First-principles data

Calculations on the (11-20) surface of NaZrS2 (R-3m) (9.1 Å film) with r2SCAN yield a specific surface energy of 0.8 J/m^2.
Calculations on the (100) surface of BaAgSi (Immm) (4.5 Å film) with HSE06 (remark: doubtful: it includes the strain energy of another functional's geometry) yield a specific surface energy of 0.6 J/m^2.
With r²SCAN+SOC, we obtain for the (10-10) surface of CdZn2S2Se (P63mc) (10.3 Å film) (remark: doubtful: it includes the strain energy of another functional's geometry) a specific surface energy of 0.4 J/m^2.
With EAM (force field), we obtain for the (110) surface of TiTa4Mo5 (P4/mmm) (9.0 Å film) a specific surface energy of 2.1 J/m^2.
Calculations on the (001) surface of RhPt2Cu8 (C2/m) (11.1 Å film) with MACE-MPA-0 (machine-learned potential) yield a specific surface energy of 1.7 J/m^2.
With PET-MAD-S 1.6 (machine-learned potential), we obtain for the (110) surface of Fr2KAlCl6 (Fm-3m) (7.5 Å film) a specific surface energy of 0.2 J/m^2.
With r2SCAN, we obtain for the (010) surface of CaSn2Se3 (C2/m) (19.0 Å film) a specific surface energy of 0.5 J/m^2.
With r2SCAN, we obtain for the (110) surface of NbCu2Zn3 (P4/mmm) (8.0 Å film) a specific surface energy of 1.7 J/m^2.